At the GGA-PBE level, trigonal Na3Sc3Ag6AsP5 (P3, No. 143) shows a formation energy referenced to the P-62m phases of NaScAg2As2 and NaScAg2P2 of 3.007 meV per atom.